DFT results

| Compound | Space group | Functional | Remark | Density of states within about 0.2 eV of the Fermi level [states/eV per atom] |
|---|---|---|---|---|
| monoclinic PtCo₃SiGe₃ | Pm | LDA | doubtful | 0.437 |